Simulation summary

| formula | symmetry | system | method | remark | result |
|---|---|---|---|---|---|
| monoclinic ZrO2 | P21/c | Pd on Zr's site, net spin 1 μB at charge -3 and 0 μB at charge -4 | DD-r2SCAN | it has rearranged away from the named sites; a lower electronic state was found; one vibration describes it poorly; such values missed their lab check | Huang–Rhys factor S for relaxation in charge state -3 from the geometry of charge state -4 84; ħω_eff, charge state q = -3, along the -3/-4 configuration coordinate 21 meV; Huang–Rhys factor S for relaxation in charge state -4 from the geometry of charge state -3 70; ħω_eff, charge state q = -4, along the -3/-4 configuration coordinate 22 meV |
| α-Al₂O₃ | - | Ta interstitial, net spin 1 μB at charge 0 and 2 μB at charge -1, in a metastable form at charge 0 | r²SCAN | one charge is never the lowest (negative U); the spin is unsure; one vibration describes it poorly; from an extrapolated curve; such values missed their lab check | Huang–Rhys factor S for relaxation in charge state -1 from the geometry of charge state 0 46 |
| hexagonal GeO₂ | - | Ge vacancy, net spin 0 μB at charge -2 and 1 μB at charge -3, in a metastable form at charge -2 | HSE | a lower electronic state was found; one charge is never the lowest (negative U); an unsure charge correction; one vibration describes it poorly; from an extrapolated curve; such values missed their lab check | Huang–Rhys factor S for relaxation in charge state -3 from the geometry of charge state -2 170 |
| zincblende GaAs | - | As vacancy neighboring substitutional O on the As site, net spin 1 μB at charge -1 and 0 μB at charge -2, in a metastable form at charge -1 | HSE | one charge is never the lowest (negative U); the same atoms are lower as another defect; one vibration describes it poorly; such values missed their lab check | Huang–Rhys factor S for relaxation in charge state -1 from the geometry of charge state -2 44; ħω_eff, charge state q = -1, along the -1/-2 configuration coordinate 8 meV; Huang–Rhys factor S for relaxation in charge state -2 from the geometry of charge state -1 39; ħω_eff, charge state q = -2, along the -1/-2 configuration coordinate 14 meV; emission FWHM at 0 K for hole capture in charge state -2 0.12 eV |
| Cu2O | Pn-3m | interstitial H, net spin 0 μB at charge +1 and 1 μB at charge 0, in a metastable form at charge 0 | DD-r2SCAN | one vibration describes it poorly; from an extrapolated curve; such values missed their lab check | Huang–Rhys factor S for relaxation in charge state 0 from the geometry of charge state +1 60 |
| alpha-quartz SiO₂ | P3₂21, No. 154 | Si vacancy neighboring substitutional P on the Si site, net spin 1 μB at charge 0 and 0 μB at charge -1, in a metastable form at charge 0 | r²SCAN | one vibration describes it poorly; such values missed their lab check | Huang–Rhys factor S for relaxation in charge state 0 from the geometry of charge state -1 37; ħω_eff, charge state q = 0, along the 0/-1 configuration coordinate 21 meV; Huang–Rhys factor S for relaxation in charge state -1 from the geometry of charge state 0 44; ħω_eff, charge state q = -1, along the 0/-1 configuration coordinate 36 meV; photoluminescence linewidth at 0 K for recombination of a conduction-band electron with the defect in charge state 0 0.53 eV |
| wurtzite GaN | - | substitutional Li on the Ga site neighboring substitutional B on the Ga site, net spin 0 μB at charge 0 and 1 μB at charge -1 | DD-r2SCAN | the same atoms are lower as another defect; a lower electronic state was found; one vibration describes it poorly; from an extrapolated curve; such values missed their lab check | Huang–Rhys factor S for relaxation in charge state -1 from the geometry of charge state 0 61 |
| beta-Si₃N₄ | - | substitutional Mg on the Si site neighboring substitutional Hf on the Si site, net spin 0 μB at charge 0 and 1 μB at charge -1 | r²SCAN | one vibration describes it poorly; from an extrapolated curve; such values missed their lab check | Huang–Rhys factor S for relaxation in charge state 0 from the geometry of charge state -1 16 |
| MgO | Fm3̄m, No. 225 | substitutional B on the Mg site, net spin 1 μB at charge 0 and 0 μB at charge -1 | HISS | a lower electronic state was found; one vibration describes it poorly; such values missed their lab check | Huang–Rhys factor S for relaxation in charge state 0 from the geometry of charge state -1 39; ħω_eff, charge state q = 0, along the 0/-1 configuration coordinate 79 meV; Huang–Rhys factor S for relaxation in charge state -1 from the geometry of charge state 0 37; ħω_eff, charge state q = -1, along the 0/-1 configuration coordinate 50 meV; emission FWHM at 0 K for hole capture in charge state -1 0.57 eV |